{"formula": "AlGa6N7", "sg": "Cm", "case": "neutral point defect Ga_{N} (site 2 of 7), 28-atom host supercell, chemical potentials taken from the elemental phases", "xc": "DFT (r2SCAN)", "formation enthalpy [eV]": 7.12}
{"formula": "Co3IrNb2", "sg": "P63/mmc", "case": "neutral point defect V_{Co}, 36-atom host supercell, chemical potentials taken from the elemental phases", "xc": "SevenNet-0 (machine-learned potential)", "formation enthalpy [eV]": 1.26}
{"formula": "Pd6Sb2Sn", "sg": "P-62m", "case": "neutral point defect V_{Pd} (12-fold site), 27-atom host supercell, chemical potentials taken from the elemental phases", "xc": "SevenNet-l3i5 (machine-learned potential)", "formation enthalpy [eV]": 0.77}
{"formula": "Al2InSb3", "sg": "Pm", "case": "neutral point defect In_{Sb} (site 3 of 6), 48-atom host supercell, chemical potentials taken from the elemental phases", "xc": "r2SCAN+D3(BJ)-ATM", "remark": "doubtful: it includes the strain energy of another functional's geometry", "formation enthalpy [eV]": 2.33}
{"formula": "HfPdSi", "sg": "Pnma", "case": "neutral point defect Al_{i}, 24-atom host supercell, chemical potentials taken from the elemental phases", "xc": "optB88-vdW", "remark": "doubtful: it includes the strain energy of another functional's geometry", "formation enthalpy [eV]": 5.15}
{"formula": "Pt2Ni3CuAl6", "sg": "Amm2", "case": "neutral Al vacancy (next to 6 Al, 4 Ni and 4 Pt), 24-atom cell, from the pure elements", "xc": "hybrid DFT (HSE06)", "remark": "doubtful: it includes the strain energy of another functional's geometry", "formation enthalpy [eV]": 2.14}
{"formula": "C6Si5Ti", "sg": "R3", "case": "neutral point defect V_{Si} (site 1 of 3), 48-atom host supercell, chemical potentials taken from the elemental phases", "xc": "DFT (LDA)", "remark": "doubtful: it includes the strain energy of another functional's geometry", "formation enthalpy [eV]": 8.22}
{"formula": "C3Ga2Hf8N3", "sg": "P-3m1", "case": "neutral point defect Ga_{C} (site 1 of 2), 48-atom host supercell, chemical potentials taken from the elemental phases", "xc": "vdW-DF3-opt2", "remark": "doubtful: it includes the strain energy of another functional's geometry", "formation enthalpy [eV]": 4.54}
{"formula": "InNi6V", "sg": "P4/mmm", "case": "neutral point defect N_{i}, 32-atom host supercell, chemical potentials taken from the elemental phases", "xc": "DFT (LDA)", "remark": "doubtful: it includes the strain energy of another functional's geometry", "formation enthalpy [eV]": -0.70}
{"formula": "CsCl-type InY", "case": "neutral point defect V_{In}, Y-rich limit, 32-atom supercell", "xc": "DFT-PBEsol", "formation enthalpy [eV]": 0.36}
{"formula": "Pd13Tl9", "sg": "P-3m1", "case": "neutral point defect V_{Pd} (site 4 of 4), Tl-rich limit, 44-atom supercell", "xc": "DFT-PBEsol", "formation enthalpy [eV]": 0.09}
{"formula": "RhP3 (rhodium triphosphide)", "sg": "Im-3", "case": "neutral point defect V_{P}, Rh-rich limit, 32-atom supercell", "xc": "hybrid DFT (HSE06)", "remark": "doubtful: it includes the strain energy of another functional's geometry", "formation enthalpy [eV]": 3.02}
{"formula": "Mg2S3SeZn2", "sg": "Pm", "case": "neutral point defect Se_{S} (site 1 of 3), 32-atom host supercell, chemical potentials taken from the elemental phases", "xc": "hybrid DFT (HSE06)", "remark": "doubtful: it includes the strain energy of another functional's geometry", "formation enthalpy [eV]": 0.23}
{"formula": "IK2LaO6", "sg": "Fm-3m", "case": "neutral point defect V_{O}, 40-atom host supercell, chemical potentials taken from the elemental phases", "xc": "hybrid DFT (HSE06)", "remark": "doubtful: it includes the strain energy of another functional's geometry", "formation enthalpy [eV]": 2.44}
{"formula": "Y2Rh5P2", "sg": "P4/mmm", "case": "neutral P vacancy, 36-atom cell, from the pure elements", "xc": "r2SCAN+SOC", "formation enthalpy [eV]": 3.90}
{"formula": "La2O5Te2Zr2", "sg": "I4/mmm", "case": "neutral point defect V_{O} (2-fold site), 33-atom host supercell, chemical potentials taken from the elemental phases", "xc": "DFT (r2SCAN)", "formation enthalpy [eV]": 6.71}
{"formula": "N8Sc5Y3", "sg": "C2/m", "case": "neutral point defect Sc_{i}, 32-atom host supercell, chemical potentials taken from the elemental phases", "xc": "hybrid DFT (HSE06)", "remark": "doubtful: it includes the strain energy of another functional's geometry", "formation enthalpy [eV]": 6.02}
{"formula": "Al6PtRh5", "sg": "Cmmm", "case": "neutral point defect V_{Al} (next to 6 Al, 1 Pt and 7 Rh), 36-atom host supercell, chemical potentials taken from the elemental phases", "xc": "DFT (r2SCAN)", "formation enthalpy [eV]": 2.33}
{"formula": "NiY8", "sg": "P-62m", "case": "neutral point defect Y_{i}, Ni-rich limit, 27-atom supercell", "xc": "DFT (r2SCAN)", "formation enthalpy [eV]": 1.73}
{"formula": "Al6GaN8Sc", "sg": "Pm", "case": "neutral point defect V_{N} (site 4 of 8), 32-atom host supercell, chemical potentials taken from the elemental phases", "xc": "MS1", "remark": "doubtful: it includes the strain energy of another functional's geometry", "formation enthalpy [eV]": 4.40}
{"formula": "AgCa2P3Zn2", "sg": "P63/mmc", "case": "neutral point defect P_{Ag}, 48-atom host supercell, chemical potentials taken from the elemental phases", "xc": "DFT (LDA)", "remark": "doubtful: it includes the strain energy of another functional's geometry", "formation enthalpy [eV]": 1.04}
{"formula": "Ca2Pt4Zn3Ga", "sg": "P-4m2", "case": "neutral Pt vacancy (site 2 of 3), 30-atom cell, from the pure elements", "xc": "DFT-PBEsol", "formation enthalpy [eV]": 1.61}
{"formula": "CoNbNiRu", "sg": "Pmmm", "case": "neutral point defect V_{Co}, 32-atom host supercell, chemical potentials taken from the elemental phases", "xc": "DFT (r2SCAN)", "remark": "doubtful", "formation enthalpy [eV]": 1.90}
{"formula": "CaLaInSn", "sg": "F-43m", "case": "neutral Sn interstitial, 32-atom cell, from the pure elements", "xc": "PET-MAD-S 1.6 (machine-learned potential)", "formation enthalpy [eV]": 1.05}
{"formula": "Ag2Cu3In", "sg": "P3m1", "case": "neutral Cu vacancy (site 3 of 6), 48-atom cell, from the pure elements", "xc": "DFT-PBEsol", "formation enthalpy [eV]": 0.76}
{"formula": "AuPd9Ta2", "sg": "P4/mmm", "case": "neutral point defect V_{Pd} (site 4 of 4), 24-atom host supercell, chemical potentials taken from the elemental phases", "xc": "DFT (r2SCAN)", "formation enthalpy [eV]": 1.98}
{"formula": "YGaAl6N8", "sg": "P-42m", "case": "neutral Al vacancy (site 2 of 3), 32-atom cell, from the pure elements", "xc": "DFT (r2SCAN)", "formation enthalpy [eV]": 8.36}
{"formula": "Lu5Tl3", "sg": "P63/mcm", "case": "neutral point defect V_{Lu} (8-fold site), Tl-rich limit, 32-atom supercell", "xc": "BEEF-vdW", "remark": "doubtful: it includes the strain energy of another functional's geometry", "formation enthalpy [eV]": 1.52}
{"formula": "CdO4SnZn2", "sg": "Pm", "case": "neutral point defect Cd_{Zn} (site 2 of 2), 32-atom host supercell, chemical potentials taken from the elemental phases", "xc": "PET-MAD-S 1.6+D3(BJ) (machine-learned potential)", "remark": "doubtful: a label or description may not fit the structure that was computed", "formation enthalpy [eV]": 1.03}
{"formula": "AlInSe2", "sg": "Cc", "case": "neutral point defect V_{Al}, 32-atom host supercell, chemical potentials taken from the elemental phases", "xc": "MACE-MPA-0 (machine-learned potential)", "formation enthalpy [eV]": 1.57}
{"formula": "CsSrF3 (cesium strontium trifluoride)", "sg": "R-3c", "case": "neutral point defect Li_{i}, 30-atom host supercell, chemical potentials taken from the elemental phases", "xc": "r2SCAN+D3(BJ)", "formation enthalpy [eV]": 1.67}
{"formula": "Y8Si3Te4Se", "sg": "R-3m", "case": "neutral Y vacancy (next to 3 Si and 3 Te), 32-atom cell, from the pure elements", "xc": "PET-MAD-S 1.6 (machine-learned potential)", "formation enthalpy [eV]": 3.99}